Calculated properties

[PBE+D3(BJ)] W4S3Se5 (P3m1), +3% (0001) biaxial strain: energy relative to the unstrained cell = 25.18 meV/atom, mean in-plane stress, positive in tension = 6.965 GPa
[PET-MAD-S 1.6 (machine-learned potential)] Li2Zn3Te4 (P-43m), -0.8% (111) biaxial strain: energy relative to the unstrained cell = 0.647 meV/atom, mean in-plane stress, positive in tension = -0.529 GPa
[PBEsol] CsHgBr3 (Pm-3m), -3% strain along the [111] axis, no transverse cell relaxation: energy relative to the unstrained cell = 4.129 meV/atom, uniaxial stress, positive in tension = -1.281 GPa
[PET-OMat-S (machine-learned potential)] Li3Bi (P63/mmc), +2.4% uniaxial strain along [11-20]: energy relative to the unstrained cell = 2.187 meV/atom, uniaxial stress, positive in tension = 1.350 GPa
[MACE-MPA-0 (machine-learned potential)] Fe2Co2PtNi (Amm2), +1% biaxial strain in the (001) plane: energy relative to the unstrained cell = 0.737 meV/atom, mean in-plane stress, positive in tension = 0.997 GPa
[PBE+D3(BJ)] Pb2SiGeN4 (P3m1), +1% (0001) biaxial strain: energy relative to the unstrained cell = 2.863 meV/atom, mean in-plane stress, positive in tension = 2.853 GPa
[LDA] HfSSe (P3m1), -3% biaxial strain in the (0001) plane: energy relative to the unstrained cell = 20.22 meV/atom, mean in-plane stress, positive in tension = -4.798 GPa
[LDA] anhydrite II (calcium sulfate), -1.5% (010) biaxial strain: energy relative to the unstrained cell = 3.012 meV/atom, mean in-plane stress, positive in tension = -2.752 GPa
[r2SCAN] α-quartz SiO2 (P3221), +0.8% biaxial strain in the (0001) plane: energy relative to the unstrained cell = 0.205 meV/atom, mean in-plane stress, positive in tension = 0.752 GPa
[PET-OMat-S+D3(BJ) (machine-learned potential)] W2MoS6, two-dimensional (2D) nanosheet, biaxially strained in plane by +1%: energy relative to the unstrained cell = 2.857 meV/atom, mean in-plane stress, positive in tension = 1.560 N/m
[PET-OMAD-S (machine-learned potential)] Ga5AlN6 (P3m1), +2.4% (0001) biaxial strain: energy relative to the unstrained cell = 16.22 meV/atom, mean in-plane stress, positive in tension = 9.155 GPa
[GFN1-xTB (tight binding)] SnSi4C5 (P3m1), uniaxial strain ∥ [0001]: -2%: energy relative to the unstrained cell = 5.880 meV/atom, uniaxial stress, positive in tension = -8.132 GPa
[SevenNet-l3i5 (machine-learned potential)] HfNbS4, two-dimensional (2D) nanosheet, uniaxial Δa/a_0 = +1.2%, with a the shortest lattice vector: energy relative to the unstrained cell = 1.035 meV/atom, uniaxial stress, positive in tension = 0.774 N/m
[PET-OMAD-S+D3(BJ) (machine-learned potential)] Mo2SSe3 (P3m1), +2% biaxial strain in (0001), no Poisson relaxation: energy relative to the unstrained cell = 11.48 meV/atom, mean in-plane stress, positive in tension = 4.880 GPa
[PET-OMAD-S (machine-learned potential)] rhombohedral germanium telluride, +0.75% (0001) biaxial strain: energy relative to the unstrained cell = 0.668 meV/atom, mean in-plane stress, positive in tension = 0.541 GPa
[PBE] matlockite-type BaFI, uniaxial strain ∥ [110]: -1.5%: energy relative to the unstrained cell = 0.525 meV/atom, uniaxial stress, positive in tension = -0.365 GPa